Crystal, Symmetry, Theory, Bulk modulus [GPa]
Zn2GeS4, I-42m, r²SCAN, 47